DFT results

Task: estimate the DFT-PBEsol result for wz-ZnO with a cation-site Ca concentration of 41.7% (zero stress, one Zn28Ca20O48 special quasirandom structure (SQS)) (remark: not checked against measurements).
Answer: unit-cell edge length a 3.480 Å and unit-cell edge c 5.191 Å